DFT results

formula; space group; case; functional; remark; result
ZrO2; P42/nmc; Mn on Zr's site; DD-RSH-CAM; "less sure for a partly filled d or f shell; this method missed its lab check"; "transition level (2+/0) above E_v 1.05 eV; transition level (2+/0) below E_c 5.62 eV; acceptor ionization energy (0/−) 1.91 eV; acceptor level (0/−) below E_c 4.75 eV; double acceptor level (−/2−) above E_v 2.74 eV; double acceptor level (−/2−) below E_c 3.92 eV"
Ir(CO)2 adsorbed on the Al/Ir termination of IrAl(110); -; -; r2SCAN+rVV10//rev-vdW-DF2; the same calculation in rev-vdW-DF2 missed its lab check; reaction energy to form it from solid iridium and gaseous CH4, H2O and H2 2.99 eV